formula & space group & system & theory & result \\
\hline
NiAs-type SnCu(11-20) & P63/mmc, #194 & 6.2 Å film & GGA-PBEsol & electronic DOS in a window of about ±0.2 eV centered on the Fermi energy 0.537 states/eV per atom \\
Mo3SeS2Te3 & - & 2D slab & rSCAN & orientationally averaged effective hole mass (harmonic average) 8.822 m_e \\
V2CoNiSi8 & C2/m, #12 & - & GGA-PBEsol & average volume per atom 13.8 Å³/atom \\
Fe3Co5Pt2 & P4/mmm, #123 & gallium-for-iron substitution (site 1 of 2), 8.33% Ga & GGA-PBE & electronic DOS in a window of about ±0.4 eV centered on the Fermi energy 0.848 states/eV per atom; spin polarization near the Fermi level -53.71 %; M_tot per cell 67.68 μB; highest spin moment of any atom 2.788 μB \\